Relaxed structures from a DFT study of Ru at the Σ7 (321)[-111] symmetric tilt grain boundary in fcc Ir

They can include metastable forms and reference structures, such as a clean host or a free molecule. Learned potentials proposed many of the starting structures, and made any amorphous part.

A periodic cell (Ir143Ru), relaxed in r2SCAN with the first 24 atoms held:
144
Lattice="8.8796 -4.1531 0 2.2199 8.3061 0 0 0 25.2326" pbc="T T T"
Ir 6.044 -2.515 0.535
Ir 3.824 1.638 0.535
Ir 1.605 5.791 0.535
Ir 3.997 -0.877 0.887
Ir 1.778 3.276 0.887
Ir 8.437 3.276 0.887
Ir 1.645 0.376 1.403
Ir 8.305 0.376 1.403
Ir 6.084 4.529 1.403
Ir 8.294 -2.226 1.959
Ir 6.074 1.927 1.959
Ir 3.854 6.08 1.959
Ir 4.964 -2.226 23.273
Ir 2.744 1.927 23.273
Ir 9.404 1.927 23.273
Ir 4.974 0.376 23.83
Ir 2.755 4.529 23.83
Ir 9.414 4.529 23.83
Ir 7.328 -0.877 24.346
Ir 5.107 3.276 24.346
Ir 2.888 7.429 24.346
Ir 0.495 1.638 24.697
Ir 7.154 1.638 24.697
Ir 4.934 5.791 24.697
Ir 6.108 -0.741 2.473
Ir 3.888 3.413 2.472
Ir 10.547 3.413 2.473
Ir 3.878 0.732 2.977
Ir 1.658 4.886 2.977
Ir 8.317 4.885 2.977
Ir 1.657 2.218 3.474
Ir 8.316 2.218 3.474
Ir 6.096 6.371 3.473
Ir 1.667 -0.442 4
Ir 8.328 -0.442 4
Ir 6.108 3.711 4
Ir 8.323 -3.115 4.505
Ir 6.103 1.037 4.506
Ir 3.882 5.191 4.508
Ir 6.112 -1.638 5.046
Ir 3.891 2.516 5.044
Ir 10.55 2.516 5.047
Ir 1.669 3.991 5.549
Ir 3.889 -0.16 5.552
Ir 8.329 3.993 5.553
Ir 1.656 1.329 6.038
Ir 8.317 1.33 6.038
Ir 6.096 5.482 6.037
Ir 8.336 -1.328 6.585
Ir 6.113 2.825 6.579
Ir 3.893 6.979 6.585
Ir 6.104 0.16 7.069
Ir 3.881 4.315 7.068
Ir 10.543 4.311 7.077
Ir 6.102 -2.517 7.576
Ir 3.884 1.641 7.573
Ir 1.66 5.798 7.582
Ir 3.888 -1.038 8.113
Ir 1.668 3.116 8.113
Ir 8.338 3.118 8.119
Ir 1.656 0.438 8.622
Ir 8.324 0.449 8.619
Ir 6.108 4.594 8.619
Ir 8.337 -2.229 9.149
Ir 6.118 1.936 9.147
Ir 3.885 6.096 9.146
Ir 6.115 -0.732 9.643
Ir 3.895 3.423 9.64
Ru 10.556 3.428 9.656
Ir 3.882 0.743 10.141
Ir 1.663 4.905 10.136
Ir 8.334 4.888 10.142
Ir 1.694 2.223 10.658
Ir 8.368 2.232 10.654
Ir 6.13 6.381 10.66
Ir 1.683 -0.377 11.201
Ir 8.346 -0.37 11.211
Ir 6.129 3.778 11.209
Ir 8.208 -3.287 11.728
Ir 5.98 0.865 11.741
Ir 3.769 5.03 11.728
Ir 6.168 -1.645 12.08
Ir 3.946 2.515 12.078
Ir 10.608 2.514 12.076
Ir 9.5 -1.641 13.144
Ir 7.278 2.511 13.144
Ir 5.055 6.668 13.148
Ir 2.664 0.877 13.503
Ir 9.322 0.875 13.499
Ir 7.101 5.028 13.502
Ir 5.016 -0.381 14.019
Ir 2.797 3.776 14.019
Ir 9.457 3.773 14.016
Ir 7.248 -1.929 14.57
Ir 5.026 2.224 14.569
Ir 2.807 6.378 14.573
Ir 0.552 0.741 15.086
Ir 7.212 0.74 15.087
Ir 4.991 4.893 15.087
Ir 2.784 -0.735 15.59
Ir 9.443 -0.734 15.588
Ir 7.224 3.417 15.588
Ir 5.004 -2.22 16.087
Ir 2.784 1.934 16.088
Ir 9.444 1.934 16.087
Ir 4.993 0.442 16.613
Ir 2.772 4.596 16.613
Ir 9.433 4.596 16.611
Ir 7.217 -1.039 17.119
Ir 4.997 3.113 17.119
Ir 2.777 7.267 17.119
Ir 0.55 1.637 17.657
Ir 7.21 1.637 17.657
Ir 4.99 5.789 17.658
Ir 2.771 0.158 18.165
Ir 9.431 0.158 18.164
Ir 7.211 4.311 18.164
Ir 5.004 -1.329 18.649
Ir 2.784 2.824 18.649
Ir 9.444 2.824 18.649
Ir 7.206 -2.826 19.196
Ir 4.987 1.327 19.196
Ir 2.767 5.481 19.196
Ir 0.559 -0.16 19.681
Ir 7.219 -0.16 19.681
Ir 4.999 3.993 19.681
Ir 9.44 -1.639 20.188
Ir 7.221 2.514 20.188
Ir 5.001 6.668 20.188
Ir 2.773 1.037 20.726
Ir 9.433 1.037 20.726
Ir 7.213 5.19 20.726
Ir 4.998 -0.445 21.233
Ir 2.778 3.708 21.233
Ir 9.437 3.709 21.233
Ir 7.206 -1.936 21.759
Ir 4.986 2.217 21.759
Ir 2.766 6.37 21.759
Ir 0.547 0.733 22.256
Ir 7.206 0.733 22.256
Ir 4.987 4.886 22.256
Ir 2.778 -0.742 22.759
Ir 9.438 -0.742 22.759
Ir 7.218 3.411 22.759

A periodic cell (Ir143Ru), relaxed in r2SCAN with the first 24 atoms held:
144
Lattice="8.8796 -4.1531 0 2.2199 8.3061 0 0 0 25.2326" pbc="T T T"
Ir 6.044 -2.515 0.535
Ir 3.824 1.638 0.535
Ir 1.605 5.791 0.535
Ir 3.997 -0.877 0.887
Ir 1.778 3.276 0.887
Ir 8.437 3.276 0.887
Ir 1.645 0.376 1.403
Ir 8.305 0.376 1.403
Ir 6.084 4.529 1.403
Ir 8.294 -2.226 1.959
Ir 6.074 1.927 1.959
Ir 3.854 6.08 1.959
Ir 4.964 -2.226 23.273
Ir 2.744 1.927 23.273
Ir 9.404 1.927 23.273
Ir 4.974 0.376 23.83
Ir 2.755 4.529 23.83
Ir 9.414 4.529 23.83
Ir 7.328 -0.877 24.346
Ir 5.107 3.276 24.346
Ir 2.888 7.429 24.346
Ir 0.495 1.638 24.697
Ir 7.154 1.638 24.697
Ir 4.934 5.791 24.697
Ir 6.108 -0.741 2.472
Ir 3.888 3.413 2.476
Ir 10.548 3.413 2.473
Ir 3.877 0.732 2.977
Ir 1.657 4.886 2.975
Ir 8.317 4.885 2.977
Ir 1.655 2.217 3.474
Ir 8.315 2.217 3.473
Ir 6.095 6.371 3.473
Ir 1.668 -0.442 4.001
Ir 8.328 -0.443 4
Ir 6.109 3.71 4
Ir 8.322 -3.116 4.507
Ir 6.103 1.037 4.506
Ir 3.884 5.189 4.506
Ir 6.111 -1.638 5.044
Ir 3.891 2.514 5.047
Ir 10.552 2.515 5.047
Ir 1.669 3.994 5.547
Ir 3.888 -0.16 5.553
Ir 8.33 3.992 5.551
Ir 1.656 1.329 6.04
Ir 8.317 1.327 6.037
Ir 6.096 5.482 6.037
Ir 8.336 -1.33 6.586
Ir 6.115 2.825 6.584
Ir 3.895 6.974 6.581
Ir 6.102 0.16 7.069
Ir 3.881 4.311 7.071
Ir 10.544 4.312 7.068
Ir 6.098 -2.516 7.571
Ir 3.88 1.638 7.576
Ir 1.661 5.787 7.576
Ir 3.888 -1.035 8.114
Ir 1.667 3.11 8.131
Ir 8.329 3.115 8.113
Ir 8.324 0.44 8.622
Ir 1.661 0.454 8.638
Ir 6.109 4.6 8.617
Ir 6.113 1.935 9.146
Ir 3.896 6.087 9.147
Ir 8.344 -2.218 9.154
Ir 6.123 -0.736 9.641
Ir 3.881 3.417 9.647
Ir 10.555 3.426 9.64
Ir 3.875 0.747 10.146
Ir 1.661 4.89 10.148
Ir 8.324 4.895 10.143
Ru 1.715 2.215 10.652
Ir 8.356 2.226 10.659
Ir 6.136 6.38 10.657
Ir 1.686 -0.373 11.211
Ir 8.354 -0.379 11.21
Ir 6.127 3.78 11.21
Ir 8.216 -3.274 11.725
Ir 5.99 0.872 11.731
Ir 3.763 5.017 11.738
Ir 6.169 -1.64 12.08
Ir 3.954 2.511 12.082
Ir 10.608 2.516 12.08
Ir 9.496 -1.637 13.145
Ir 7.276 2.513 13.148
Ir 5.057 6.662 13.146
Ir 2.651 0.872 13.485
Ir 9.323 0.877 13.502
Ir 7.104 5.029 13.503
Ir 5.014 -0.377 14.017
Ir 2.795 3.771 14.015
Ir 9.456 3.773 14.02
Ir 7.244 -1.928 14.57
Ir 5.027 2.224 14.575
Ir 2.805 6.377 14.569
Ir 0.55 0.742 15.085
Ir 7.211 0.74 15.087
Ir 4.992 4.893 15.087
Ir 2.782 -0.732 15.585
Ir 9.443 -0.735 15.589
Ir 7.224 3.418 15.59
Ir 5.002 -2.219 16.088
Ir 2.785 1.934 16.084
Ir 9.444 1.934 16.088
Ir 4.991 0.442 16.612
Ir 2.772 4.595 16.612
Ir 9.431 4.596 16.613
Ir 7.216 -1.039 17.119
Ir 4.997 3.114 17.12
Ir 2.777 7.268 17.119
Ir 0.549 1.637 17.657
Ir 7.209 1.637 17.658
Ir 4.989 5.79 17.656
Ir 2.77 0.158 18.164
Ir 9.431 0.158 18.164
Ir 7.211 4.312 18.165
Ir 5.003 -1.329 18.649
Ir 2.783 2.824 18.649
Ir 9.443 2.824 18.65
Ir 7.206 -2.825 19.197
Ir 4.986 1.327 19.196
Ir 2.766 5.481 19.195
Ir 0.559 -0.16 19.681
Ir 7.219 -0.16 19.681
Ir 4.998 3.994 19.681
Ir 9.44 -1.639 20.188
Ir 7.22 2.515 20.188
Ir 5 6.668 20.188
Ir 2.773 1.037 20.726
Ir 9.432 1.037 20.726
Ir 7.212 5.19 20.726
Ir 4.997 -0.444 21.233
Ir 2.778 3.709 21.232
Ir 9.437 3.709 21.233
Ir 7.206 -1.936 21.759
Ir 4.986 2.217 21.759
Ir 2.766 6.37 21.759
Ir 0.547 0.733 22.256
Ir 7.207 0.733 22.256
Ir 4.986 4.886 22.256
Ir 2.778 -0.742 22.759
Ir 9.438 -0.742 22.759
Ir 7.218 3.411 22.759

A periodic cell (Ir143Ru), relaxed in r2SCAN with the first 24 atoms held:
144
Lattice="8.8796 -4.1531 0 2.2199 8.3061 0 0 0 25.2326" pbc="T T T"
Ir 6.044 -2.515 0.535
Ir 3.824 1.638 0.535
Ir 1.605 5.791 0.535
Ir 3.997 -0.877 0.887
Ir 1.778 3.276 0.887
Ir 8.437 3.276 0.887
Ir 1.645 0.376 1.403
Ir 8.305 0.376 1.403
Ir 6.084 4.529 1.403
Ir 8.294 -2.226 1.959
Ir 6.074 1.927 1.959
Ir 3.854 6.08 1.959
Ir 4.964 -2.226 23.273
Ir 2.744 1.927 23.273
Ir 9.404 1.927 23.273
Ir 4.974 0.376 23.83
Ir 2.755 4.529 23.83
Ir 9.414 4.529 23.83
Ir 7.328 -0.877 24.346
Ir 5.107 3.276 24.346
Ir 2.888 7.429 24.346
Ir 0.495 1.638 24.697
Ir 7.154 1.638 24.697
Ir 4.934 5.791 24.697
Ir 6.108 -0.74 2.473
Ir 3.888 3.413 2.473
Ir 10.548 3.413 2.473
Ir 3.878 0.733 2.977
Ir 1.658 4.886 2.977
Ir 8.317 4.886 2.977
Ir 1.656 2.219 3.473
Ir 8.316 2.219 3.473
Ir 6.096 6.373 3.475
Ir 1.668 -0.441 4.001
Ir 8.328 -0.442 3.999
Ir 6.108 3.712 4
Ir 8.323 -3.114 4.506
Ir 6.103 1.039 4.506
Ir 3.883 5.191 4.508
Ir 6.112 -1.637 5.045
Ir 3.892 2.518 5.045
Ir 10.551 2.517 5.045
Ir 3.891 -0.158 5.552
Ir 1.67 3.995 5.553
Ir 8.33 3.995 5.551
Ir 1.657 1.332 6.038
Ir 8.317 1.33 6.036
Ir 6.096 5.483 6.038
Ir 8.337 -1.327 6.584
Ir 6.115 2.826 6.584
Ir 3.896 6.981 6.582
Ir 6.103 0.161 7.068
Ir 3.883 4.315 7.072
Ir 10.543 4.315 7.068
Ir 6.1 -2.514 7.575
Ir 3.881 1.638 7.574
Ir 1.662 5.792 7.576
Ir 3.889 -1.035 8.114
Ir 1.672 3.12 8.115
Ir 8.33 3.118 8.112
Ir 1.665 0.448 8.621
Ir 8.324 0.445 8.619
Ir 6.101 4.597 8.622
Ir 8.338 -2.214 9.147
Ir 6.115 1.937 9.145
Ir 3.898 6.092 9.157
Ir 6.116 -0.728 9.64
Ir 10.557 3.423 9.642
Ir 3.898 3.443 9.662
Ir 3.884 0.746 10.144
Ir 8.322 4.896 10.145
Ir 1.68 4.902 10.154
Ir 1.702 2.236 10.666
Ir 8.361 2.227 10.657
Ir 6.129 6.377 10.663
Ir 1.685 -0.369 11.209
Ir 8.35 -0.372 11.212
Ir 6.125 3.778 11.209
Ir 8.209 -3.276 11.732
Ir 5.992 0.874 11.731
Ru 3.754 5.002 11.77
Ir 6.167 -1.638 12.079
Ir 3.95 2.516 12.088
Ir 10.608 2.517 12.078
Ir 7.277 2.512 13.147
Ir 5.049 6.659 13.134
Ir 9.491 -1.639 13.151
Ir 2.656 0.874 13.502
Ir 9.329 0.88 13.508
Ir 7.098 5.028 13.496
Ir 5.012 -0.382 14.017
Ir 2.788 3.761 14.023
Ir 9.453 3.773 14.019
Ir 7.241 -1.93 14.572
Ir 5.024 2.221 14.572
Ir 2.804 6.369 14.559
Ir 0.549 0.738 15.089
Ir 7.209 0.738 15.085
Ir 4.986 4.891 15.08
Ir 2.779 -0.739 15.583
Ir 9.439 -0.739 15.593
Ir 7.22 3.417 15.588
Ir 4.999 -2.222 16.086
Ir 2.781 1.926 16.094
Ir 9.44 1.931 16.087
Ir 4.99 0.439 16.612
Ir 2.769 4.592 16.611
Ir 9.429 4.593 16.612
Ir 7.213 -1.042 17.12
Ir 4.994 3.112 17.119
Ir 2.774 7.263 17.117
Ir 0.547 1.633 17.659
Ir 7.207 1.635 17.657
Ir 4.986 5.787 17.654
Ir 2.769 0.154 18.165
Ir 9.428 0.156 18.165
Ir 7.208 4.31 18.164
Ir 5.001 -1.331 18.649
Ir 2.782 2.822 18.65
Ir 9.441 2.822 18.648
Ir 7.204 -2.828 19.197
Ir 4.985 1.326 19.195
Ir 2.764 5.479 19.196
Ir 0.557 -0.162 19.681
Ir 7.217 -0.162 19.681
Ir 4.997 3.992 19.681
Ir 9.439 -1.64 20.188
Ir 7.219 2.514 20.188
Ir 4.999 6.666 20.187
Ir 2.771 1.036 20.725
Ir 9.431 1.036 20.726
Ir 7.211 5.189 20.726
Ir 4.996 -0.445 21.233
Ir 2.776 3.708 21.234
Ir 9.436 3.708 21.233
Ir 7.205 -1.937 21.759
Ir 4.985 2.216 21.759
Ir 2.765 6.369 21.759
Ir 0.546 0.732 22.256
Ir 7.205 0.732 22.256
Ir 4.986 4.885 22.256
Ir 2.778 -0.743 22.758
Ir 9.437 -0.742 22.759
Ir 7.217 3.411 22.759

A periodic cell (Ir143Ru), relaxed in r2SCAN with the first 24 atoms held:
144
Lattice="8.8796 -4.1531 0 2.2199 8.3061 0 0 0 25.2326" pbc="T T T"
Ir 6.044 -2.515 0.535
Ir 3.824 1.638 0.535
Ir 1.605 5.791 0.535
Ir 3.997 -0.877 0.887
Ir 1.778 3.276 0.887
Ir 8.437 3.276 0.887
Ir 1.645 0.376 1.403
Ir 8.305 0.376 1.403
Ir 6.084 4.529 1.403
Ir 8.294 -2.226 1.959
Ir 6.074 1.927 1.959
Ir 3.854 6.08 1.959
Ir 4.964 -2.226 23.273
Ir 2.744 1.927 23.273
Ir 9.404 1.927 23.273
Ir 4.974 0.376 23.83
Ir 2.755 4.529 23.83
Ir 9.414 4.529 23.83
Ir 7.328 -0.877 24.346
Ir 5.107 3.276 24.346
Ir 2.888 7.429 24.346
Ir 0.495 1.638 24.697
Ir 7.154 1.638 24.697
Ir 4.934 5.791 24.697
Ir 6.108 -0.741 2.473
Ir 3.888 3.412 2.473
Ir 10.547 3.413 2.473
Ir 3.878 0.732 2.977
Ir 1.66 4.885 2.977
Ir 8.317 4.885 2.977
Ir 1.655 2.217 3.474
Ir 8.315 2.217 3.473
Ir 6.095 6.37 3.473
Ir 1.667 -0.442 4
Ir 8.328 -0.441 3.994
Ir 6.108 3.71 4
Ir 8.321 -3.116 4.508
Ir 6.103 1.036 4.508
Ir 3.881 5.19 4.506
Ir 6.111 -1.639 5.046
Ir 3.89 2.514 5.046
Ir 10.55 2.512 5.043
Ir 3.889 -0.161 5.552
Ir 1.667 3.991 5.553
Ir 8.329 3.993 5.551
Ir 1.654 1.328 6.037
Ir 8.316 1.326 6.037
Ir 6.093 5.481 6.034
Ir 8.334 -1.333 6.595
Ir 6.116 2.823 6.584
Ir 3.894 6.978 6.583
Ir 6.103 0.157 7.07
Ir 3.885 4.315 7.066
Ir 10.54 4.319 7.074
Ir 6.109 -2.515 7.58
Ir 3.878 1.636 7.575
Ir 1.658 5.789 7.575
Ir 3.893 -1.041 8.113
Ir 1.658 3.109 8.117
Ir 8.328 3.12 8.111
Ir 1.652 0.447 8.619
Ir 8.323 0.432 8.621
Ir 6.105 4.596 8.619
Ru 8.333 -2.219 9.137
Ir 6.115 1.934 9.145
Ir 3.893 6.089 9.144
Ir 6.125 -0.741 9.641
Ir 3.891 3.421 9.639
Ir 10.551 3.429 9.635
Ir 3.877 0.744 10.141
Ir 1.661 4.889 10.147
Ir 8.332 4.898 10.138
Ir 1.684 2.223 10.653
Ir 8.356 2.226 10.656
Ir 6.137 6.379 10.659
Ir 1.689 -0.376 11.211
Ir 8.344 -0.384 11.202
Ir 6.126 3.775 11.213
Ir 8.23 -3.264 11.714
Ir 5.989 0.872 11.73
Ir 3.771 5.029 11.729
Ir 6.171 -1.643 12.08
Ir 3.948 2.515 12.08
Ir 10.606 2.521 12.076
Ir 7.28 2.511 13.148
Ir 5.06 6.667 13.15
Ir 9.501 -1.633 13.15
Ir 2.667 0.878 13.503
Ir 9.334 0.886 13.511
Ir 7.105 5.028 13.502
Ir 5.019 -0.379 14.019
Ir 2.8 3.774 14.021
Ir 9.457 3.771 14.021
Ir 7.249 -1.928 14.57
Ir 5.029 2.224 14.571
Ir 2.808 6.379 14.569
Ir 0.554 0.742 15.086
Ir 7.215 0.74 15.087
Ir 4.994 4.894 15.088
Ir 2.785 -0.735 15.591
Ir 9.446 -0.735 15.592
Ir 7.224 3.418 15.591
Ir 5.006 -2.219 16.088
Ir 2.786 1.934 16.088
Ir 9.446 1.935 16.09
Ir 4.995 0.443 16.613
Ir 2.775 4.596 16.614
Ir 9.434 4.597 16.613
Ir 7.219 -1.039 17.12
Ir 4.999 3.114 17.12
Ir 2.78 7.268 17.119
Ir 0.551 1.637 17.659
Ir 7.211 1.637 17.659
Ir 4.991 5.79 17.659
Ir 2.773 0.158 18.165
Ir 9.433 0.159 18.166
Ir 7.213 4.312 18.165
Ir 5.005 -1.329 18.65
Ir 2.785 2.824 18.65
Ir 9.445 2.825 18.649
Ir 7.208 -2.826 19.197
Ir 4.988 1.327 19.197
Ir 2.768 5.481 19.197
Ir 0.56 -0.16 19.682
Ir 7.22 -0.16 19.682
Ir 5 3.993 19.682
Ir 9.441 -1.638 20.189
Ir 7.222 2.515 20.189
Ir 5.002 6.668 20.189
Ir 2.774 1.037 20.726
Ir 9.434 1.038 20.727
Ir 7.214 5.19 20.726
Ir 4.998 -0.444 21.234
Ir 2.779 3.709 21.234
Ir 9.438 3.709 21.234
Ir 7.206 -1.936 21.76
Ir 4.987 2.217 21.76
Ir 2.767 6.37 21.76
Ir 0.547 0.733 22.256
Ir 7.207 0.733 22.256
Ir 4.987 4.886 22.256
Ir 2.779 -0.742 22.759
Ir 9.438 -0.742 22.759
Ir 7.218 3.412 22.759

A periodic cell (Ir143Ru), relaxed in r2SCAN with the first 24 atoms held:
144
Lattice="8.8796 -4.1531 0 2.2199 8.3061 0 0 0 25.2326" pbc="T T T"
Ir 6.044 -2.515 0.535
Ir 3.824 1.638 0.535
Ir 1.605 5.791 0.535
Ir 3.997 -0.877 0.887
Ir 1.778 3.276 0.887
Ir 8.437 3.276 0.887
Ir 1.645 0.376 1.403
Ir 8.305 0.376 1.403
Ir 6.084 4.529 1.403
Ir 8.294 -2.226 1.959
Ir 6.074 1.927 1.959
Ir 3.854 6.08 1.959
Ir 4.964 -2.226 23.273
Ir 2.744 1.927 23.273
Ir 9.404 1.927 23.273
Ir 4.974 0.376 23.83
Ir 2.755 4.529 23.83
Ir 9.414 4.529 23.83
Ir 7.328 -0.877 24.346
Ir 5.107 3.276 24.346
Ir 2.888 7.429 24.346
Ir 0.495 1.638 24.697
Ir 7.154 1.638 24.697
Ir 4.934 5.791 24.697
Ir 6.108 -0.741 2.473
Ir 3.888 3.412 2.474
Ir 10.547 3.413 2.472
Ir 3.878 0.732 2.977
Ir 1.658 4.885 2.978
Ir 8.318 4.884 2.977
Ir 1.655 2.217 3.473
Ir 8.316 2.217 3.475
Ir 6.095 6.37 3.473
Ir 1.668 -0.443 4.002
Ir 8.328 -0.442 4
Ir 6.108 3.71 4
Ir 8.322 -3.117 4.507
Ir 6.103 1.037 4.507
Ir 3.881 5.189 4.508
Ir 6.112 -1.639 5.045
Ir 3.891 2.515 5.046
Ir 10.551 2.516 5.043
Ir 3.889 -0.161 5.551
Ir 1.669 3.995 5.554
Ir 8.33 3.991 5.552
Ir 1.655 1.327 6.035
Ir 8.317 1.327 6.04
Ir 6.095 5.48 6.037
Ir 8.335 -1.329 6.584
Ir 6.115 2.823 6.585
Ir 3.893 6.976 6.585
Ir 6.099 0.158 7.065
Ir 3.882 4.311 7.07
Ir 10.543 4.311 7.069
Ir 6.101 -2.517 7.575
Ir 3.879 1.637 7.575
Ir 1.661 5.781 7.597
Ir 3.892 -1.035 8.111
Ir 1.667 3.122 8.12
Ir 8.33 3.114 8.115
Ir 1.663 0.445 8.62
Ir 8.333 0.443 8.628
Ir 6.102 4.595 8.621
Ir 8.336 -2.214 9.146
Ir 6.12 1.932 9.145
Ir 3.889 6.084 9.15
Ir 6.116 -0.731 9.641
Ir 3.884 3.427 9.644
Ir 10.556 3.413 9.644
Ir 3.883 0.743 10.142
Ru 1.664 4.91 10.14
Ir 8.322 4.893 10.143
Ir 1.694 2.233 10.657
Ir 8.364 2.222 10.658
Ir 6.135 6.38 10.657
Ir 1.688 -0.381 11.211
Ir 8.355 -0.372 11.209
Ir 6.123 3.781 11.213
Ir 8.211 -3.278 11.728
Ir 5.99 0.871 11.732
Ir 3.759 5.021 11.732
Ir 6.169 -1.643 12.081
Ir 3.944 2.513 12.078
Ir 10.614 2.513 12.079
Ir 9.5 -1.642 13.148
Ir 7.279 2.514 13.146
Ir 5.057 6.667 13.147
Ir 2.665 0.876 13.504
Ir 9.326 0.874 13.495
Ir 7.103 5.029 13.502
Ir 5.018 -0.381 14.019
Ir 2.797 3.774 14.02
Ir 9.456 3.774 14.019
Ir 7.248 -1.929 14.571
Ir 5.028 2.224 14.57
Ir 2.808 6.378 14.571
Ir 0.554 0.74 15.087
Ir 7.215 0.74 15.085
Ir 4.993 4.893 15.087
Ir 2.785 -0.736 15.591
Ir 9.444 -0.734 15.588
Ir 7.224 3.418 15.589
Ir 5.006 -2.22 16.088
Ir 2.786 1.933 16.088
Ir 9.445 1.934 16.086
Ir 4.994 0.443 16.613
Ir 2.773 4.595 16.613
Ir 9.434 4.596 16.613
Ir 7.219 -1.039 17.119
Ir 4.999 3.113 17.119
Ir 2.778 7.266 17.119
Ir 0.551 1.637 17.657
Ir 7.211 1.636 17.657
Ir 4.991 5.789 17.658
Ir 2.773 0.158 18.165
Ir 9.432 0.158 18.165
Ir 7.212 4.311 18.165
Ir 5.005 -1.329 18.649
Ir 2.785 2.824 18.649
Ir 9.444 2.824 18.649
Ir 7.207 -2.826 19.196
Ir 4.987 1.327 19.197
Ir 2.767 5.48 19.197
Ir 0.56 -0.16 19.681
Ir 7.22 -0.16 19.681
Ir 5 3.993 19.681
Ir 9.441 -1.639 20.188
Ir 7.221 2.514 20.188
Ir 5.001 6.667 20.188
Ir 2.774 1.037 20.726
Ir 9.433 1.037 20.726
Ir 7.213 5.19 20.726
Ir 4.998 -0.445 21.233
Ir 2.778 3.708 21.233
Ir 9.438 3.708 21.233
Ir 7.206 -1.936 21.759
Ir 4.986 2.217 21.76
Ir 2.766 6.37 21.76
Ir 0.547 0.733 22.256
Ir 7.207 0.733 22.256
Ir 4.987 4.886 22.256
Ir 2.779 -0.742 22.759
Ir 9.438 -0.742 22.759
Ir 7.218 3.411 22.759

A periodic cell (Ir143Ru), relaxed in r2SCAN with the first 24 atoms held:
144
Lattice="8.8796 -4.1531 0 2.2199 8.3061 0 0 0 25.2326" pbc="T T T"
Ir 6.044 -2.515 0.535
Ir 3.824 1.638 0.535
Ir 1.605 5.791 0.535
Ir 3.997 -0.877 0.887
Ir 1.778 3.276 0.887
Ir 8.437 3.276 0.887
Ir 1.645 0.376 1.403
Ir 8.305 0.376 1.403
Ir 6.084 4.529 1.403
Ir 8.294 -2.226 1.959
Ir 6.074 1.927 1.959
Ir 3.854 6.08 1.959
Ir 4.964 -2.226 23.273
Ir 2.744 1.927 23.273
Ir 9.404 1.927 23.273
Ir 4.974 0.376 23.83
Ir 2.755 4.529 23.83
Ir 9.414 4.529 23.83
Ir 7.328 -0.877 24.346
Ir 5.107 3.276 24.346
Ir 2.888 7.429 24.346
Ir 0.495 1.638 24.697
Ir 7.154 1.638 24.697
Ir 4.934 5.791 24.697
Ir 6.107 -0.741 2.474
Ir 3.888 3.413 2.473
Ir 10.547 3.413 2.474
Ir 3.878 0.733 2.977
Ir 1.657 4.886 2.977
Ir 8.316 4.885 2.977
Ir 1.655 2.219 3.473
Ir 8.315 2.218 3.473
Ir 6.095 6.372 3.474
Ir 1.667 -0.441 4.001
Ir 8.327 -0.442 4.001
Ir 6.107 3.711 4
Ir 8.321 -3.115 4.507
Ir 6.102 1.038 4.507
Ir 3.882 5.191 4.507
Ir 6.11 -1.637 5.045
Ir 3.891 2.517 5.045
Ir 10.55 2.516 5.046
Ir 3.888 -0.159 5.551
Ir 1.668 3.996 5.551
Ir 8.328 3.994 5.552
Ir 1.656 1.33 6.038
Ir 8.315 1.33 6.037
Ir 6.095 5.483 6.037
Ir 8.334 -1.327 6.583
Ir 6.114 2.826 6.584
Ir 3.894 6.979 6.585
Ir 6.101 0.16 7.068
Ir 3.881 4.315 7.07
Ir 10.542 4.315 7.065
Ir 6.1 -2.515 7.576
Ir 3.878 1.638 7.574
Ir 1.659 5.792 7.578
Ir 3.888 -1.037 8.114
Ir 1.667 3.114 8.11
Ir 8.328 3.116 8.115
Ir 1.661 0.443 8.623
Ir 8.323 0.445 8.621
Ir 6.102 4.596 8.623
Ir 6.109 1.935 9.142
Ir 3.893 6.091 9.147
Ir 8.337 -2.216 9.152
Ir 6.114 -0.73 9.643
Ir 3.891 3.426 9.643
Ir 10.552 3.422 9.659
Ir 3.884 0.744 10.145
Ir 8.326 4.893 10.149
Ir 1.659 4.902 10.155
Ir 1.697 2.228 10.659
Ir 8.366 2.229 10.666
Ir 6.135 6.38 10.662
Ir 1.676 -0.377 11.215
Ir 8.347 -0.365 11.213
Ir 6.131 3.774 11.213
Ir 5.99 0.876 11.734
Ir 3.759 5.033 11.734
Ir 8.197 -3.312 11.757
Ir 6.17 -1.638 12.081
Ir 3.948 2.518 12.08
Ru 10.611 2.509 12.08
Ir 9.494 -1.641 13.143
Ir 7.285 2.514 13.148
Ir 5.052 6.668 13.149
Ir 2.665 0.878 13.502
Ir 9.33 0.884 13.496
Ir 7.105 5.031 13.505
Ir 5.016 -0.382 14.02
Ir 2.794 3.776 14.016
Ir 9.462 3.767 14.008
Ir 7.247 -1.932 14.569
Ir 5.028 2.224 14.568
Ir 2.808 6.376 14.575
Ir 0.553 0.74 15.086
Ir 7.213 0.742 15.09
Ir 4.992 4.892 15.087
Ir 2.784 -0.735 15.59
Ir 9.444 -0.735 15.587
Ir 7.226 3.416 15.59
Ir 5.005 -2.221 16.087
Ir 2.785 1.933 16.086
Ir 9.445 1.931 16.088
Ir 4.994 0.442 16.612
Ir 2.773 4.593 16.613
Ir 9.434 4.594 16.613
Ir 7.218 -1.041 17.117
Ir 4.998 3.112 17.118
Ir 2.777 7.267 17.12
Ir 0.551 1.636 17.656
Ir 7.21 1.636 17.658
Ir 4.99 5.789 17.657
Ir 2.773 0.157 18.164
Ir 9.432 0.156 18.165
Ir 7.212 4.31 18.165
Ir 5.004 -1.33 18.649
Ir 2.785 2.823 18.649
Ir 9.444 2.823 18.649
Ir 7.207 -2.827 19.195
Ir 4.987 1.326 19.197
Ir 2.767 5.48 19.196
Ir 0.559 -0.16 19.681
Ir 7.219 -0.161 19.681
Ir 4.999 3.992 19.681
Ir 9.441 -1.639 20.188
Ir 7.221 2.514 20.188
Ir 5.001 6.667 20.188
Ir 2.773 1.037 20.726
Ir 9.433 1.037 20.726
Ir 7.213 5.19 20.726
Ir 4.998 -0.445 21.233
Ir 2.778 3.708 21.233
Ir 9.438 3.708 21.233
Ir 7.206 -1.937 21.758
Ir 4.986 2.217 21.759
Ir 2.766 6.37 21.759
Ir 0.547 0.733 22.256
Ir 7.207 0.732 22.256
Ir 4.987 4.886 22.256
Ir 2.779 -0.742 22.759
Ir 9.438 -0.742 22.759
Ir 7.218 3.411 22.759
